crystal & symmetry & method & calculated min. direct gap (incl. SOC) [eV] \\
\hline
monoclinic C₁₆H₁₄Cu₂I₂N₄S₂ & P2₁/c & r²SCAN+rVV10 & 1.47 \\